Relaxed structures from a DFT study of Te on As's site at the Ga core of the perfect 60° dislocation in GaAs (F-43m)

They can include metastable forms and reference structures, such as a clean host or a free molecule. Learned potentials proposed many of the starting structures, and made any amorphous part.

The defect in the dipole's cell (As287Ga288Te, charge -1), relaxed in r2SCAN:
576
Lattice="18.9511 -19.7375 -0.8986 22.6495 19.7375 0.508 0 0 16.0337" pbc="T T T"
As 24.813 -0.429 -0.232
As 23.01 -3.708 0.005
Ga 18.333 -2.878 -0.005
Ga 25.314 -2.867 0.006
Ga 23.177 -6.17 0.138
As 16.097 -3.751 0.085
As 20.655 -16.853 0.211
Ga 23.032 -16.021 0.207
As 23.191 -13.555 0.235
As 25.604 -10.277 0.229
Ga 20.926 -9.448 0.221
As 20.87 -6.989 0.16
As 27.95 -6.925 0.203
Ga 16.265 -6.19 0.223
As 30.332 -3.446 0.177
Ga 16.136 -16.022 0.27
As 16.278 -13.57 0.329
Ga 25.555 -12.765 0.252
Ga 18.582 -12.733 0.266
As 18.622 -10.279 0.266
Ga 27.949 -9.442 0.27
Ga 30.292 -5.998 0.28
Ga 14.066 -9.473 0.389
As 14.009 -7.052 0.391
Ga 11.642 -3.015 0.418
As 11.138 -0.641 0.388
As 11.783 -10.28 0.516
Ga 32.855 -2.747 0.491
Ga 9.47 -6.365 0.625
As 7.157 -7.044 0.731
As 9.468 -3.984 0.748
As 40.455 -0.434 0.668
Ga 35.941 0.458 0.679
As 33.543 -0.33 0.754
As 36.478 2.876 0.847
Ga 5.168 -2.85 0.88
Ga 32.12 4 1.044
Ga 34.439 7.052 0.97
As 5.715 -0.437 1.075
Ga 8.138 0.334 1.07
Ga 1.218 0.449 1.05
As 8.825 2.744 1.138
As 32.122 6.385 1.08
As 29.889 3.135 1.192
Ga 29.808 10.287 1.172
Ga 11.358 3.448 1.27
As 11.314 5.998 1.253
Ga 13.65 6.918 1.334
Ga 27.553 7.091 1.267
As 13.655 9.437 1.28
As 27.515 9.509 1.273
Ga 25.325 13.598 1.347
Ga 25.448 3.742 1.417
As 18.404 6.149 1.412
As 25.31 6.19 1.361
Ga 20.708 6.982 1.409
As 20.667 9.444 1.381
Ga 16 10.259 1.353
Ga 22.969 10.284 1.358
As 16.063 12.745 1.36
As 23.023 12.742 1.385
Ga 18.419 13.555 1.397
As 25.501 16.048 1.424
As 14.444 -0.542 1.546
As 16.252 2.834 1.466
As 23.21 2.863 1.509
Ga 18.554 3.684 1.495
As 18.618 16.022 1.453
Ga 20.996 16.869 1.467
As 21.358 -0.44 1.747
Ga 16.673 0.386 1.667
Ga 23.613 0.422 1.731
As 28.276 -0.349 1.773
As 19.516 -3.715 2.021
Ga 21.791 -2.879 1.98
Ga 30.288 0.888 1.997
As 26.601 -3.653 2.051
Ga 14.93 -2.926 2.072
Ga 28.947 -2.758 2.114
Ga 19.544 -16.016 2.223
Ga 22.041 -12.73 2.24
As 22.091 -10.265 2.227
Ga 24.422 -9.451 2.223
As 17.417 -7.01 2.227
As 24.385 -6.976 2.157
Ga 19.695 -6.168 2.156
Ga 26.711 -6.132 2.182
As 17.209 -16.876 2.26
As 19.711 -13.558 2.262
Ga 15.177 -12.725 2.348
As 29.117 -10.319 2.293
Ga 17.48 -9.456 2.276
As 31.473 -6.891 2.313
As 15.196 -10.291 2.376
Ga 12.867 -6.26 2.414
As 12.747 -3.848 2.401
Ga 10.634 -9.514 2.545
Ga 33.849 -6.124 2.454
As 34.019 -3.642 2.495
As 10.61 -7.117 2.602
Ga 36.451 -2.861 2.566
As 36.997 -0.432 2.667
Ga 39.37 0.427 2.674
Ga 6.069 -6.201 2.759
Ga 8.459 -3.09 2.795
Ga 32.561 0.718 2.781
As 6.156 -3.77 2.859
Ga 35.455 3.789 2.87
As 35.536 6.213 2.948
As 2.286 -0.41 3.047
As 33.166 3.08 2.992
As 9.05 -0.725 3.097
Ga 4.66 0.442 3.078
As 5.211 2.868 3.107
Ga 7.657 3.622 3.138
Ga 30.982 7.131 3.109
Ga 28.758 3.921 3.208
As 7.761 6.113 3.162
Ga 10.14 6.89 3.236
As 30.959 9.531 3.157
As 12.67 2.705 3.312
As 28.705 6.33 3.255
Ga 12.486 10.318 3.263
Ga 26.386 10.319 3.291
As 26.419 12.753 3.335
Ga 13.146 0.237 3.429
As 26.596 2.918 3.428
Ga 14.988 3.634 3.428
As 14.878 6.118 3.361
As 21.879 6.161 3.418
Ga 17.205 6.961 3.403
Ga 24.157 7.01 3.368
As 17.179 9.437 3.366
As 24.108 9.46 3.354
Ga 19.505 10.263 3.384
As 19.569 12.73 3.399
Ga 21.896 13.568 3.398
Ga 24.431 16.897 3.443
As 19.765 2.857 3.522
Ga 22.038 3.704 3.497
As 22.096 16.026 3.461
As 17.894 -0.445 3.718
Ga 20.153 0.41 3.71
Ga 27.045 0.498 3.725
As 24.816 -0.427 3.775
As 23.011 -3.707 4.012
Ga 18.332 -2.878 4.003
Ga 25.316 -2.865 4.011
Ga 23.178 -6.169 4.145
As 16.097 -3.752 4.093
As 20.654 -16.854 4.217
Ga 23.032 -16.021 4.215
As 23.191 -13.555 4.243
As 25.605 -10.275 4.236
Ga 20.926 -9.449 4.228
As 20.871 -6.989 4.168
As 27.954 -6.921 4.21
Ga 16.264 -6.191 4.231
As 30.339 -3.436 4.18
Ga 16.127 -16.027 4.276
As 16.277 -13.574 4.336
Ga 25.555 -12.764 4.26
Ga 18.581 -12.734 4.274
As 18.622 -10.28 4.274
Ga 27.951 -9.438 4.278
Ga 30.295 -5.986 4.285
Ga 14.065 -9.476 4.396
As 14.008 -7.055 4.399
Ga 11.642 -3.014 4.427
As 11.139 -0.64 4.397
As 11.781 -10.285 4.524
Ga 32.875 -2.736 4.494
Ga 9.47 -6.364 4.633
As 7.156 -7.039 4.741
As 40.448 -0.432 4.665
As 33.532 -0.319 4.728
Ga 35.934 0.445 4.68
As 9.468 -3.982 4.757
As 36.471 2.87 4.846
Ga 5.167 -2.851 4.889
Ga 32.127 3.969 5.029
Ga 34.437 7.047 4.974
As 5.716 -0.437 5.083
Ga 8.139 0.334 5.079
Ga 1.212 0.449 5.054
As 8.825 2.745 5.146
As 32.125 6.361 5.081
As 29.89 3.123 5.195
Ga 29.806 10.292 5.183
Ga 11.359 3.45 5.278
As 11.315 6 5.261
Ga 13.65 6.921 5.341
Ga 27.55 7.096 5.271
As 13.656 9.441 5.286
As 27.513 9.513 5.28
Ga 25.443 3.745 5.424
As 18.405 6.148 5.42
As 25.307 6.193 5.369
Ga 20.708 6.983 5.417
As 20.666 9.445 5.389
Ga 15.999 10.267 5.359
Ga 22.969 10.284 5.366
As 23.023 12.742 5.393
As 16.062 12.755 5.36
Ga 18.419 13.557 5.406
Ga 25.325 13.598 5.356
As 25.499 16.048 5.433
As 16.253 2.833 5.474
As 23.207 2.863 5.516
Ga 18.555 3.683 5.503
As 18.624 16.022 5.462
Ga 20.996 16.87 5.476
As 14.444 -0.543 5.554
Ga 16.673 0.386 5.676
Ga 23.609 0.422 5.735
As 21.355 -0.44 5.753
As 28.272 -0.351 5.78
As 19.515 -3.715 6.029
Ga 21.791 -2.88 5.986
Ga 30.283 0.885 6.03
As 26.599 -3.654 6.057
Ga 14.93 -2.927 6.08
Ga 28.944 -2.758 6.111
Ga 19.545 -16.016 6.229
Ga 22.041 -12.73 6.248
As 22.091 -10.266 6.234
Ga 24.422 -9.451 6.23
As 17.417 -7.011 6.235
As 24.385 -6.977 6.164
Ga 19.695 -6.169 6.164
Ga 26.711 -6.133 6.188
As 17.211 -16.876 6.264
As 19.712 -13.558 6.27
As 29.117 -10.319 6.3
Ga 17.48 -9.456 6.283
As 31.473 -6.891 6.317
Ga 15.177 -12.725 6.354
As 15.196 -10.291 6.384
Ga 12.867 -6.26 6.421
As 12.747 -3.849 6.41
Ga 33.85 -6.127 6.458
As 34.021 -3.646 6.501
Ga 10.634 -9.515 6.551
As 10.61 -7.117 6.609
Ga 36.453 -2.862 6.572
As 37.008 -0.434 6.667
Ga 39.377 0.427 6.676
Ga 6.068 -6.199 6.77
Ga 8.458 -3.09 6.803
Ga 32.574 0.715 6.76
As 6.155 -3.77 6.868
Ga 35.456 3.788 6.867
As 33.166 3.078 6.997
As 35.536 6.213 6.954
As 9.05 -0.725 7.106
As 2.284 -0.41 7.052
Ga 4.659 0.442 7.084
As 5.211 2.868 7.114
Ga 7.657 3.622 7.146
Ga 30.985 7.125 7.105
Ga 28.752 3.929 7.199
As 7.761 6.113 7.17
Ga 10.14 6.89 7.244
As 30.959 9.526 7.162
As 12.67 2.704 7.32
As 28.703 6.336 7.258
Ga 12.486 10.318 7.27
Ga 26.386 10.318 7.3
As 26.419 12.753 7.345
Ga 13.146 0.236 7.437
As 26.594 2.918 7.432
Ga 14.989 3.634 7.436
As 14.878 6.118 7.368
As 21.879 6.161 7.426
Ga 17.205 6.961 7.409
Ga 24.157 7.01 7.377
As 17.18 9.436 7.37
As 24.108 9.461 7.363
Ga 19.505 10.264 7.393
As 19.568 12.731 7.408
Ga 21.896 13.568 7.407
As 19.765 2.857 7.532
Ga 22.038 3.704 7.505
As 22.096 16.027 7.471
Ga 24.431 16.897 7.452
As 17.895 -0.445 7.727
Ga 20.155 0.411 7.719
Ga 27.03 0.496 7.723
As 24.806 -0.429 7.78
As 23.009 -3.709 8.019
Ga 18.333 -2.878 8.012
Ga 25.312 -2.867 8.015
As 16.097 -3.752 8.102
As 20.655 -16.853 8.224
Ga 23.032 -16.021 8.223
As 25.604 -10.276 8.244
Ga 20.926 -9.449 8.236
As 20.87 -6.99 8.176
As 27.951 -6.925 8.217
Ga 16.264 -6.191 8.239
Ga 23.176 -6.171 8.152
As 30.334 -3.444 8.18
Ga 16.136 -16.022 8.281
As 16.279 -13.571 8.342
As 23.191 -13.555 8.251
Ga 25.555 -12.765 8.268
Ga 18.583 -12.733 8.281
As 18.622 -10.279 8.282
Ga 27.95 -9.442 8.286
Ga 30.293 -5.996 8.291
Ga 14.065 -9.475 8.403
As 14.008 -7.054 8.407
Ga 11.642 -3.015 8.435
As 11.139 -0.641 8.406
As 11.781 -10.282 8.531
Ga 32.861 -2.754 8.492
Ga 9.47 -6.365 8.642
As 7.157 -7.043 8.748
As 40.455 -0.433 8.669
As 33.57 -0.34 8.693
Ga 35.959 0.454 8.674
As 9.468 -3.984 8.765
As 36.479 2.876 8.845
Ga 5.168 -2.85 8.897
Ga 32.125 3.982 9.025
Ga 34.438 7.05 8.978
As 5.714 -0.436 9.091
Ga 8.137 0.334 9.087
Ga 1.219 0.45 9.061
As 32.124 6.371 9.085
As 8.824 2.744 9.155
As 29.878 3.155 9.196
Ga 29.808 10.287 9.189
Ga 11.358 3.448 9.286
As 11.314 5.998 9.268
Ga 13.65 6.918 9.348
Ga 27.552 7.092 9.279
As 13.655 9.436 9.292
As 27.514 9.51 9.289
Ga 25.444 3.744 9.431
As 18.404 6.149 9.428
As 25.308 6.192 9.378
Ga 20.708 6.982 9.426
As 20.666 9.444 9.397
Ga 16 10.259 9.364
Ga 22.969 10.284 9.375
As 16.064 12.744 9.362
As 23.023 12.742 9.402
Ga 18.419 13.555 9.416
Ga 25.325 13.598 9.365
As 25.501 16.048 9.441
As 16.253 2.833 9.483
As 23.208 2.863 9.525
Ga 18.554 3.684 9.512
As 18.62 16.023 9.473
Ga 20.996 16.87 9.486
As 14.444 -0.543 9.563
Ga 16.673 0.386 9.684
Ga 23.611 0.422 9.746
As 21.356 -0.44 9.763
As 28.246 -0.363 9.783
As 19.516 -3.715 10.037
Ga 21.791 -2.88 9.996
Ga 30.231 0.899 9.958
As 26.591 -3.661 10.064
Ga 14.93 -2.927 10.089
Ga 28.933 -2.771 10.102
Ga 19.55 -16.014 10.237
As 22.091 -10.266 10.243
Ga 24.421 -9.454 10.238
As 17.417 -7.01 10.243
As 24.382 -6.979 10.172
Ga 19.695 -6.168 10.172
Ga 26.708 -6.14 10.194
As 17.215 -16.869 10.273
As 19.713 -13.556 10.278
Ga 22.043 -12.73 10.256
As 29.115 -10.325 10.309
Ga 17.481 -9.455 10.291
As 31.469 -6.905 10.324
Ga 15.179 -12.723 10.36
As 15.196 -10.289 10.392
Ga 12.867 -6.261 10.43
As 12.747 -3.849 10.418
Ga 33.85 -6.155 10.459
As 34.018 -3.673 10.492
Ga 10.635 -9.516 10.56
As 10.61 -7.119 10.618
Ga 36.457 -2.872 10.592
Ga 32.53 0.776 10.604
As 37.027 -0.437 10.662
Ga 39.4 0.431 10.682
Ga 6.069 -6.201 10.777
Ga 8.459 -3.09 10.812
As 6.156 -3.77 10.876
Ga 35.462 3.794 10.858
As 33.167 3.093 10.998
As 35.536 6.217 10.96
As 9.05 -0.725 11.114
As 2.283 -0.409 11.062
Ga 4.658 0.442 11.094
As 5.21 2.868 11.123
Ga 30.986 7.124 11.116
Ga 7.656 3.621 11.155
Ga 28.749 3.928 11.217
As 7.759 6.111 11.178
As 30.96 9.525 11.171
As 12.67 2.704 11.328
As 28.704 6.335 11.27
Ga 10.139 6.886 11.252
Ga 12.485 10.307 11.277
Ga 26.386 10.317 11.308
Ga 13.146 0.236 11.446
As 26.593 2.916 11.443
Ga 14.988 3.634 11.445
As 14.877 6.118 11.376
As 21.88 6.161 11.435
Ga 17.205 6.961 11.419
Ga 24.158 7.009 11.386
As 17.178 9.436 11.38
As 24.108 9.46 11.372
Ga 19.505 10.261 11.401
As 19.569 12.727 11.416
As 26.419 12.752 11.353
Ga 21.896 13.567 11.416
As 19.765 2.857 11.54
Ga 22.039 3.704 11.515
As 22.098 16.026 11.478
Ga 24.433 16.898 11.46
As 17.895 -0.445 11.735
Ga 20.154 0.41 11.728
Ga 27.035 0.497 11.743
As 24.81 -0.429 11.793
As 23.011 -3.708 12.029
Ga 18.333 -2.878 12.02
Ga 25.315 -2.867 12.028
As 16.097 -3.752 12.11
As 20.654 -16.853 12.234
Ga 23.031 -16.022 12.232
Ga 20.929 -9.445 12.245
As 20.871 -6.987 12.185
As 27.936 -6.942 12.227
Ga 16.264 -6.191 12.248
Ga 23.178 -6.169 12.162
As 30.279 -3.498 12.193
Ga 16.161 -15.998 12.293
As 23.189 -13.557 12.26
Ga 25.552 -12.77 12.277
Ga 18.59 -12.724 12.29
As 18.625 -10.273 12.291
As 25.599 -10.283 12.253
Ga 27.943 -9.455 12.295
Ga 30.275 -6.041 12.303
As 16.286 -13.553 12.353
Ga 14.065 -9.476 12.412
As 14.008 -7.055 12.416
Ga 11.642 -3.015 12.444
As 11.138 -0.641 12.414
As 11.781 -10.286 12.54
Ga 32.778 -2.978 12.495
Ga 9.47 -6.365 12.65
As 40.451 -0.431 12.686
Ga 36.153 0.53 12.7
As 7.157 -7.042 12.756
As 9.468 -3.984 12.773
Te 33.52 -0.338 12.762
Ga 5.168 -2.851 12.906
As 36.494 2.943 12.863
Ga 32.121 3.97 13.043
Ga 34.437 7.045 12.989
As 5.714 -0.437 13.1
Ga 8.137 0.333 13.096
Ga 1.217 0.449 13.073
As 32.124 6.361 13.094
As 8.824 2.744 13.163
As 29.881 3.14 13.208
Ga 29.808 10.288 13.197
Ga 11.358 3.448 13.295
As 11.314 5.998 13.277
Ga 27.552 7.093 13.291
As 13.654 9.436 13.303
As 27.514 9.51 13.298
Ga 25.447 3.743 13.444
As 18.404 6.149 13.437
As 25.309 6.191 13.387
Ga 13.649 6.917 13.358
Ga 20.708 6.981 13.435
As 20.666 9.443 13.406
Ga 15.999 10.26 13.376
Ga 22.969 10.284 13.383
As 16.059 12.747 13.378
As 23.024 12.741 13.41
Ga 18.418 13.547 13.423
Ga 25.326 13.597 13.373
As 25.501 16.048 13.45
As 16.253 2.833 13.491
As 23.21 2.863 13.535
Ga 18.555 3.684 13.52
As 18.631 16.014 13.48
Ga 21.004 16.87 13.494
As 14.444 -0.543 13.571
Ga 16.673 0.386 13.693
As 21.357 -0.44 13.772
As 28.262 -0.369 13.796
Ga 23.611 0.421 13.758
As 19.516 -3.714 14.046
Ga 21.792 -2.88 14.005
Ga 30.241 0.902 14.016
As 26.594 -3.66 14.077
Ga 14.93 -2.927 14.097
Ga 19.55 -16.014 14.248
Ga 24.421 -9.454 14.248
As 24.382 -6.979 14.182
Ga 19.696 -6.168 14.182
Ga 26.708 -6.139 14.209
Ga 28.939 -2.775 14.153
As 17.214 -16.87 14.285
As 19.713 -13.557 14.288
Ga 22.042 -12.73 14.266
As 22.09 -10.266 14.252
As 29.114 -10.326 14.319
Ga 17.481 -9.454 14.301
As 17.417 -7.009 14.252
As 31.468 -6.905 14.341
Ga 15.179 -12.721 14.375
As 15.196 -10.288 14.402
Ga 12.867 -6.261 14.438
As 12.747 -3.849 14.426
Ga 33.849 -6.154 14.486
As 34.009 -3.671 14.533
Ga 10.635 -9.517 14.568
As 10.61 -7.119 14.626
Ga 36.453 -2.873 14.581
As 37.025 -0.441 14.717
Ga 39.398 0.43 14.708
Ga 6.069 -6.201 14.785
Ga 8.459 -3.09 14.82
As 6.156 -3.771 14.884
Ga 35.465 3.796 14.911
Ga 32.43 0.814 15.002
As 33.159 3.127 15.034
As 35.535 6.219 14.974
As 9.05 -0.725 15.122
As 2.283 -0.409 15.072
Ga 4.658 0.442 15.102
As 5.21 2.868 15.132
Ga 30.986 7.123 15.125
Ga 7.656 3.621 15.164
Ga 28.758 3.925 15.237
As 7.759 6.111 15.187
As 30.96 9.524 15.178
As 12.67 2.704 15.337
As 28.705 6.332 15.279
Ga 10.139 6.886 15.262
Ga 12.484 10.307 15.29
Ga 26.387 10.317 15.317
As 14.877 6.118 15.386
As 21.88 6.161 15.444
Ga 17.205 6.961 15.428
Ga 24.158 7.009 15.395
As 17.178 9.437 15.39
As 24.109 9.46 15.38
Ga 19.505 10.261 15.41
As 19.569 12.727 15.425
As 26.42 12.752 15.361
Ga 21.896 13.567 15.423
Ga 13.146 0.236 15.454
As 19.765 2.857 15.549
As 26.599 2.913 15.452
Ga 14.988 3.634 15.454
Ga 22.039 3.704 15.524
As 22.099 16.026 15.488
Ga 24.433 16.898 15.469
As 17.895 -0.445 15.744
Ga 20.155 0.411 15.737
Ga 27.042 0.492 15.756
